Calculated properties

LAK on r2SCAN geometries run on InGaZnO4 quenched into the amorphous state at 270 K ps⁻¹, O atom (bonded to 1 Ga and 3 Zn; 3.05 Å from the defect) at an O vacancy holding one H (charge -1; as H on metal; the missing O was bonded to 2 In and 2 Zn; nearest metals Zn at 1.9 Å, In at 2.0 Å, In at 2.5 Å, Zn at 2.8 Å and In at 3.5 Å) (remark: such values missed their lab check; a learned potential made the glass; metals trap two of the electrons, and in HSE06 such forms are almost never as stable as charge +1; includes a lasting rearrangement of the glass) finished: C_Q (e²qQ/h) of ¹⁷O = 2.22 MHz
r2SCAN ΔSCF on r2SCAN+rVV10 geometries run on amorphous SiO2 with 2.1 OSiMe3 and 2.1 OH per nm², surface C atom (bonded to 3 H and Si; 0.3 Å below the surface's top heavy atom; one of 9 alike) (remark: its lab check passed, but had no case like this; one small patch, and a learned potential made the glass; the surface is metastable, as it has a lower form) finished: EB(C 1s) (E_vac = 0, calibrated to one experimental line) = 289.12 eV
r2SCAN+rVV10//rev-vdW-DF2 run on BCl2 adsorbed on Ru(0001) precovered with 23.6 B per nm², 1.02 nm² cell (remark: the same calculation in rev-vdW-DF2 missed its lab check on clean surfaces; an adsorbed state may be short-lived; the layer has a lower arrangement that the search missed; the search may have missed a lower arrangement of the layer) finished: change in adsorption energy relative to the clean surface (positive = weaker binding) = 0.47 eV